Formula, Space group, System, Theory, Remark, Result
tetragonal V₄GeS₈, No. 119, "neutral vanadium vacancy defect, 26-atom cell", PBE, -, DOS near E_F (about ±0.4 eV) 0.365 states/eV per atom; DOS spin polarization near E_F -27.72 %; total magnetic moment per cell 6.999 Bohr magnetons; maximum local spin moment 1.148 Bohr magnetons
cubic K, No. 229, "(110) surface, 7.5 Å film", WC, -, DOS near E_F (about ±0.2 eV) 0.887 states/eV per atom
chalcopyrite Ga₀.₅Al₀.₅P, -, -, PBE, -, formation energy per atom -0.5 eV per atom
Zr₃PtSeS₇, -, two-dimensional (2D) nanosheet, PBEsol, -, valence band maximum below the vacuum level 6.2 eV
rock salt LuSe, -, "(110) surface, 7.8 Å film", PBE, doubtful: it includes the strain energy of another functional's geometry, surface energy σ 0.7 J/m²
orthorhombic ordered ZrSi₀.₅Ge₀.₅, No. 31, "(100) surface, 11.5 Å film", PBEsol, -, average nearest-neighbor distance ⟨d_NN⟩ 2.590 Å; slab thickness between the outermost nuclei 9.747 Å; minimum atomic pair distance r_min 2.463 Å
delafossite LaCuO₂, No. 166, "(112̄0) surface, 7.7 Å film", MACE-MPA-0 (machine-learned potential), -, surface energy σ 0.8 J/m²
tetragonal BaZnAsF, No. 129, "(100) surface, 8.4 Å film", HSE06, -, calculated minimum direct band gap 1.781 eV